| compound | case | functional | remark | result |
|---|---|---|---|---|
| near-interface indium vacancy in a-HfO2/a-In3GaZn2O8 | a-In3GaZn2O8 side of interface 1, d = 3.2 Å | HISS | one site in one model; a metastable level in HSE06; the glass itself may hold the carrier; the same calculation in HSE06 missed its lab check | transition level above valence band of amorphous In3GaZn2O8 (-1/-2) 2.72 eV |
| Sn on In's site with added H near the interface of amorphous Al2O3 on amorphous In3GaZn2O8 | 0.0 Å into the amorphous Al2O3 from interface 1 | r2SCAN | one site in one model; one charge is only metastable; the same calculation in HSE06 missed its lab check | transition level above valence band of amorphous In3GaZn2O8 (+2/+1) 2.58 eV |